compound; symmetry; functional; remark; mixing energy relative to PbSe and ZnSe in the Fm-3m structure [meV atom⁻¹]
ZnPb3Se4; Pm-3m, No. 221; HISS; doubtful: the cell and its end members may not have kept one structure; 126.5
Zn3PbSe4; Pm-3m, No. 221; optB88-vdW; doubtful: it includes the strain energy of another functional's geometry; 111.1